First-principles data

According to HISS, PbSi4C in Imm2, #44 has a volume of 19 Å³ per atom.
According to HSE06, Nb3Ga2 in P4/mbm, #127 has a density of states within about 0.2 eV of the Fermi level of 0.316 states/eV per atom.
At the GGA-PBEsol level, ordered HfZr0.5Ti0.5Si in Fmm2, #42 shows a formation energy of -0.8 eV per atom.
According to HSE06, Ni2SnSb in P-6m2, #187 has a density of states within about 0.2 eV of the Fermi level of 0.362 states/eV per atom and a mean Fermi velocity of 8.878 10⁵ m/s.